Calculated properties

formula	space group	case	theory	mean distance from Pt to its 10 nearest neighbours [Å]	mean distance from Pd to its 10 nearest neighbours [Å]
PdPtSi2	P21/m	3 + 3 superlattice	PBEsol	2.664	2.649
monoclinic Ge1 Pd1 Pt1 Si1	#6	superlattice period 2 + 2	r2SCAN	2.715	2.705